Simulation summary

crystal, symmetry, case, functional, remark, effective vibrational energy ħΩ of the charge 0 state along the 0/-1 configuration coordinate [meV], energy released on relaxing charge state -1 from the equilibrium geometry of charge state 0 to its own [eV], Huang–Rhys factor S for relaxation in charge state -1 from the geometry of charge state 0, effective vibrational energy ħΩ of the charge -1 state along the 0/-1 configuration coordinate [meV], "spectral width of the emission at T = 0 K (e⁻ capture, initial q = 0) [eV]"
monoclinic hafnia, P21/c, "Na_Hf, total magnetic moment 1 μB for q = 0 and 0 μB for q = -1, metastable configuration at q = 0", HSE06, such values missed their lab check, 29, 1.46, 40, 32, 0.56